Computed values

Within HSE06, tetragonal Ag$_2$MgS$_4$Si (I$\bar{4}$2m) is found to have a calculated smallest direct gap of 2.726 eV and a hole mass (harmonic mean over directions) of 1.098 m_e.
a (001)-oriented InLiO$_6$Si$_2$ clinopyroxene surface (5.1 Å slab) was studied in HSE06, where its calculated smallest direct gap equals 2.957 eV.
Within r2SCAN+D3(BJ)+SOC, a nanosheet of monoclinic PtS$_6$Sn$_2$ (C2/m) (1L) is found to have a calculated smallest direct gap of 2.244 eV.
tetragonal CdGeSe$_4$Tl$_2$ (I$\bar{4}$2m) was studied in PBEsol, where its calculated smallest direct gap equals 0.418 eV. As measured, it has a band gap of 1.71 eV (tetragonal).
Within HSE12s, the (110) surface of CdZnS2 (I-42d) (4.0 Å film) is found to have a calculated smallest direct gap of 3.523 eV.
a (110)-oriented tetragonal AtPZn$_2$ surface (I$\bar{4}$2d) (8.5 Å slab) was studied in HSE12, where its calculated smallest direct gap equals 3.089 eV.
orthorhombic GePtTe (Pca2$_1$) was studied in HISS, where its calculated smallest direct gap equals 0.969 eV.
Within HSE06, a (001)-oriented orthorhombic O$_4$SiSr$_2$ surface (Fddd) (16.1 Å slab) is found to have a calculated smallest direct gap of 5.072 eV.
tetragonal ordered Cd$_{0.4}$Zn$_{0.6}$Se (I$\bar{4}$m2) was studied in HSE06, where its calculated smallest direct gap equals 1.843 eV.
Within PBEsol, a (001)-oriented monoclinic Al$_2$O$_3$ surface (C2/c) (11.6 Å slab) is found to have a calculated smallest direct gap of 3.817 eV. When bulk Al2O3 (corundum, R-3c) is measured, the band gap is 9.1 eV (300 K, normal-incidence specular reflectance).
Within HSE06, a (110)-oriented monoclinic Br$_4$HgTl$_2$ surface (C2/m) (8.4 Å slab) is found to have a calculated smallest direct gap of 3.876 eV.
Within HSE06, a (100)-oriented tetragonal SSe$_2$Te$_2$Zn$_5$ surface (I$\bar{4}$m2) (4.1 Å slab) is found to have a calculated smallest direct gap of 2.673 eV.
monoclinic Mo$_2$SSe$_5$W (Cm) was studied in rev-vdW-DF2, where its calculated smallest direct gap equals 1.345 eV.
a (110)-oriented tetragonal ordered K$_{0.2}$Na$_{0.8}$I surface (I4/mmm) (9.8 Å slab) was studied in r2SCAN, where its calculated smallest direct gap equals 4.492 eV.
a (11$\bar{2}$0)-oriented rhombohedral OZn surface (R3m) (9.7 Å slab) was studied in r2SCAN (remark: doubtful: the cell isn't fully relaxed), where its calculated smallest direct gap equals 1.628 eV. In the lab, bulk OZn (adamantine, P63mc) shows a band gap of 3.3 eV (300 K).
Cd4ZnSe5 (R3m) was studied in r2SCAN+D3(BJ), where its calculated smallest direct gap equals 1.060 eV.
a (100)-oriented monoclinic Lu$_2$O$_3$ surface (4.5 Å slab) was studied in r2SCAN, where its calculated smallest direct gap equals 3.243 eV. Experimentally, bulk Lu2O3 (Ia-3) has a band gap of 5.5 eV.
Within HISS, a nanosheet of monoclinic Ge$_8$S$_3$Se$_3$Te$_2$ (Cm) (layer count 2) is found to have a calculated smallest direct gap of 1.627 eV.
A nanosheet of monoclinic BiSbSc$_2$Te$_6$ (Cm) (1L) was studied in HSEsol, where its calculated smallest direct gap equals 1.618 eV.
a (010)-oriented monoclinic Ag$_2$HgSe$_3$SiTe surface (Cm) (8.3 Å slab) was studied in HSE06, where its calculated smallest direct gap equals 2.094 eV.
Within PBEsol, a (100)-oriented tetragonal HgMg$_2$S$_4$Zn surface (I$\bar{4}$2m) (11.3 Å slab) is found to have a calculated smallest direct gap of 1.822 eV.
A (10$\bar{1}$1) surface slab of AlP$_3$ (thickness t ≈ 10 Å) was studied in PBEsol, where its calculated smallest direct gap equals 1.011 eV.
a (110)-oriented cubic KNa$_2$Sb surface (Fm$\bar{3}$m) (10.9 Å slab) was studied in PBEsol, where its calculated smallest direct gap equals 0.488 eV. In the lab, KNa2Sb (cubic, AlCu2Mn type, Fm-3m) shows a band gap of 1.0 eV (p-type).
Within HSE06, a (110)-oriented tetragonal O$_2$RbSc surface (I$\bar{4}$2d) (8.4 Å slab) is found to have a calculated smallest direct gap of 3.884 eV.